Computed values

Task: estimate the r2SCAN-D4//ωB97X-D3(BJ) result for the loss of NH3 from HfCl(NH3) to give HfCl in the gas phase (remark: not checked against measurements).
Answer: bond dissociation energy at 0 K 1.19 eV

Q: What does HSE06-D3(BJ)//r2SCAN+rVV10 give for the etch step (*N)3Si(NH2) + HF(g) → (*N)3SiF + NH3(g) (HF replacing NH2) on NH2/NH-terminated β-Si3N4(10-10) (4.5 NH2/nm², 4.5 NH/nm²) (in-plane cell area of 1.32 nm²) (remark: r2SCAN+rVV10 missed its lab check on barriers; a higher saddle may lie on the way; the saddle covers only a later part of the step)?
A: The activation barrier (from the adsorbed state) is 1.18 eV and the transition-state energy (relative to the separated reactants) is 0.38 eV.

Task: estimate the CCSD(T)//ωB97X-D3(BJ) result for the AlBr3⁻ + C2H4⁺ ion-pair channel of gas-phase AlBr3(C2H4) under electron impact (remark: not checked against measurements).
Answer: thermochemical threshold energy at 0 K 9.42 eV

Q: What does r2SCAN+rVV10 give for the reaction OH* + APTES → C9H22NO3Si* + H2O (APTES = (3-aminopropyl)triethoxysilane) on methylated a-SiO2 representing SiOCH, with surface densities of 2.8 nm⁻² for Si-CH3 and 1.4 nm⁻² for OH (supercell area of 1.45 nm²) (remark: this method missed its lab check on barriers; one patch of a glass that a learned potential made; the slab may have a lower form)?
A: The activation barrier (from the adsorbed state) is 1.69 eV and the transition-state energy (relative to the separated reactants) is 0.26 eV.

Task: estimate the r2SCAN + transition-state theory with a kT/h prefactor result for a regular Zn-O bond near the interface of amorphous HfO2 on amorphous InGaZn4O7 (0.2 Å into the amorphous HfO2 from interface 1, total charge 0, reaction: among the atoms of Zn-O + H2O, a step that breaks O-Hf and O-H and forms Ga-O, Zn-O, Zn-O, O-Hf and O-H) (remark: one path at one site in one model; a more direct path may be much lower; not checked against measurements).
Answer: log10 of the zero-point-corrected forward rate per second (at 125 °C) 4.6 and log10 of the zero-point-corrected forward rate per second (at 400 °C) 8.3

Q: What does B2GP-PLYP-D3(BJ)//ωB97X-D3(BJ) give for gaseous W(C6H6) (name: (benzene)tungsten) (remark: not checked against measurements; a ground state's spin is unsure)?
A: The vertical ionization energy is 5.93 eV, the adiabatic ionization energy is 5.94 eV, the vertical electron affinity is 0.97 eV, the adiabatic electron affinity is 1.02 eV and the anion vertical detachment energy is 0.99 eV.

Q: What does r2SCAN+rVV10 give for an uncharged 180° domain wall in an SnS-type monolayer of SnS (started between two rows, two walls per 6 cells) (remark: not checked against measurements; the wall may be at a saddle, and functionals differ widely)?
A: The wall energy (negative if stripes are preferred) is 57.67 meV/Å and the peak polar displacement between the walls as a share of the uniform layer's is 0.97.

Task: estimate the r²SCAN result for O_i in a-In2O3 (E_F − E_CBM = 0, Δμ = 0 with respect to ½O2) (remark: a learned potential made the glass; not checked against measurements, and a related check on crystals missed).
Answer: standard deviation over sites of the formation energy (charge 0) 0.27 eV and standard deviation over sites of the formation energy (charge -2) 0.47 eV

Task: estimate the PBE0-D3(BJ)//ωB97X-D3(BJ) result for the gas-phase silylation Ta((CH3)3CN)(N(CH3)2)3 + SiH4 → Ta((CH3)3CN)(N(CH3)2)2(SiH3) + HN(CH3)2 (remark: not checked against measurements).
Answer: reaction enthalpy at 298 K 67.2 kJ/mol

Q: What does r²SCAN give for Cr on Cu's site at the extrinsic stacking fault on (111) in Cu (Fm-3m) (remark: not checked against measurements)?
A: The segregation energy (on the site nearest the fault plane, negative if bound) is -0.011 eV.

Task: estimate the r2SCAN + SOC + Boltzmann transport with a constant relaxation time result for Sr2Rh (Fm-3m) (at the r2SCAN equilibrium geometry) (remark: the same calculation in r2SCAN missed its lab check on Hall coefficients for a constant mean free path; the lattice has imaginary phonons at 295 K in one or more functionals).
Answer: ordinary weak-field Hall coefficient at 295 K (negative if electron-like) -2.80 ×10⁻¹⁰ m³/C

Task: estimate the ωB97M-V/SMD//B3LYP-D4 result for the aq. reaction producing SiH3(OH) + Si(OH)4 from H2O + Si(OH)3(OSiH3) (purely implicit solvation in pure water, undissociated molecules at 1 M) (remark: checked against only a few measurements).
Answer: Gibbs energy of reaction at 25 °C 4.7 kJ/mol and electronic energy of reaction 17.2 kJ/mol

Q: What does r²SCAN give for a Ga atom (bonded to 4 O; 3.63 Å from the defect) at interstitial H (charge -1; as H on metal; nearest metals Zn at 1.6 Å, Zn at 1.7 Å, In at 2.7 Å, In at 3.4 Å and Ga at 3.6 Å) in amorphous In-Ga-Zn oxide (In:Ga:Zn = 5:1:6) (remark: such values missed their lab check; a learned potential made the glass; usually not the lowest form at this charge; includes a lasting rearrangement of the glass; the sign means little, as η is near 1)?
A: The quadrupole coupling C_Q of ⁷¹Ga is -17.1 MHz and the field-gradient asymmetry η is 0.96.

Q: What does RPBE ΔSCF on r2SCAN+rVV10 geometries give for a Cl atom (in Cl2MoO; bonded to Mo) of reacted MoOCl4 (split into Cl2MoO (on Co) and 2 × Cl (on Co)) on pristine Co(0001) (adsorbate coverage of 1.19 per nm²) (remark: its lab check passed, but had no case like this; other products may be lower)?
A: The core-level Cl 2p3/2 binding energy (from the Fermi level, calibrated to one measured line) is 198.24 eV.

Task: estimate the DD-PBE0 result for an O vacancy in amorphous In-Zn oxide (In:Zn = 1:1) (162-atom sample no. 2) (remark: a learned potential made the glass; not checked against measurements).
Answer: long-range migration barrier from the deepest site (charge +2) 1.33 eV

Q: What does r²SCAN give for wurtzite GaN co-doped with Li (12.5% of cation sites) and Nb (12.5% of cation sites) (zero external stress, random alloy modelled by one Ga36Li6Nb6N48 SQS) (remark: not checked against measurements; the gap is narrow, which makes responses unsure; functionals disagree widely)?
A: The electromechanical coupling kt² is 0.4 %.

Q: What does rev-vdW-DF2 give for Al(N(CH3)2)2Cp adsorbed on Al-terminated Al3Ta(110) (remark: this method missed its lab check on binding energies)?
A: The harmonic free energy of adsorption at 10 Pa (200 °C) is -1.37 eV, the harmonic free energy of adsorption at 10 Pa (300 °C) is -1.02 eV and the harmonic free energy of adsorption at 10 Pa (400 °C) is -0.68 eV.

Q: What does r2SCAN ΔSCF on r2SCAN+rVV10 geometries give for an O atom (in CH3O3S; bonded to S, and to Hf of the surface; one of 2 alike) of reacted MeSO3H (split into CH3O3S (on Hf) and H (on O)) on hydroxylated monoclinic HfO2(-111), with 2.3 terminal OH and 2.3 bridging OH per nm² (coverage 0.76 per nm²) (remark: its lab check passed, but had no case like this; other products may be lower)?
A: The core-level O 1s binding energy (from the vacuum level of the adsorbate-free surface, calibrated to one measured line) is 537.02 eV, the core-level O 1s binding-energy shift (relative to the substrate's own line) is 1.81 eV, the initial-state part of the O 1s shift (relative to the substrate's own line) is 0.71 eV and the final-state (screening) part of the O 1s shift (relative to the substrate's own line) is 1.10 eV.

Task: estimate the r²SCAN result for an O atom (bonded to 4 In; 2.76 Å from the defect) at an O vacancy holding two H (charge 0; as two H on metals; the missing O was bonded to 4 In; nearest metals In at 2.1 Å, In at 2.2 Å, In at 2.3 Å, In at 2.3 Å and In at 3.4 Å) in amorphous In-Ga-Zn oxide (In:Ga:Zn = 10:1:1) (remark: not checked against measurements; a learned potential made the glass; with the core hole its sign may differ).
Answer: initial-state O 1s binding-energy shift (relative to its element's mean in the defect-free film) 0.25 eV and initial-state O 1s binding-energy shift (relative to the same atom without the defect) -0.03 eV

Q: What does DLPNO-CCSD(T)/CBS//B3LYP-D4 plus ωB97M-V/SMD solvation with no outer waters give for the binding of F⁻ to [ScF(H2O)5]²⁺ in aqueous solution to form [ScF2(H2O)4]⁺ and H2O (remark: the same calculation in ωB97M-V/SMD missed its lab check; the method's mean absolute error on like measurements is 9.5 log units)?
A: The log10 of the binding constant at 25 °C is 22.8.

Q: What does HSE06 on r2SCAN geometries give for an O atom (bonded to 2 In and 1 Zn at 1.92 to 2.17 Å) in a-In–Ga–Zn–O with cation ratio In:Ga:Zn = 3:1:1 (pristine, quenched model 1) (remark: such values missed their lab check; a learned potential made the glass; the sign means little, as η is near 1)?
A: The quadrupole coupling C_Q of ¹⁷O is -2.79 MHz.

Task: estimate the PBE0-D3(BJ)//ωB97X-D3(BJ) result for the gas-phase dissociative electron attachment e⁻ + Pd(allyl)(NH2) → Pd(NH2)⁻ + allyl (remark: not checked against measurements).
Answer: thermochemical threshold energy at 0 K 1.55 eV

Q: What does rev-vdW-DF2 give for CO/Ir(111)?
A: The shortest bond from adsorbate C to surface Ir is 1.84 Å and the C-O bond length within the adsorbate is 1.16 Å.

Task: estimate the r2SCAN+rVV10 result for a single Rh adatom on clean TiN(100) (prior to any reaction with the substrate) (remark: this method missed its lab check).
Answer: binding energy against the free atom (positive if bound) 3.77 eV